Calculations on the band of the O-H stretch of OH bonded to Si (the lower in wavenumber of 2 such; one mode per cell) at the reacting site after the step O-SiMe3* + Al2Me6 → O-Al2Me5* + SiMe4 (earlier: SiMe3(NMe2) binds at O-H and loses NMe2 as HNMe2) on alpha-cristobalite SiO2 (101) surface carrying 4.9 × 10¹⁴ single silanols/cm² (1.6 nm² surface cell) with GGA-PBEsol (remark: not checked against measurements; the product may have lower forms; rough, from few k-points) yield an infrared intensity per cell, sum of the two in-plane polarizations of 260 km/mol.